We ran r2SCAN on TiCrC$_{2}$ in P6$_{3}$/mmc (without spin polarization) and found that its shear modulus G is 200 GPa and its Young's modulus is 493 GPa.

We ran r2SCAN+rVV10 on Al$_{2}$MoTe$_{4}$ in C2/m and found that its density is 4.75 g/cm³, its energy above the convex hull of competing phases is 61 meV per atom, its cohesive energy E$_{c}$ is 3.75 eV/atom and its N(E$_{F}$) is 0.22 per eV per atom.